Calculated properties

Na3 Nb4 O12 [P1] by r2SCAN meta-GGA → bulk modulus B 107 GPa
cubic CaTiO3 [Pm-3m] by r2SCAN meta-GGA → bulk modulus B 195 GPa [lab value: CaTiO3 (GdFeO3-type perovskite, Pnma): bulk modulus = 171 GPa (isothermal, from high-pressure compression)]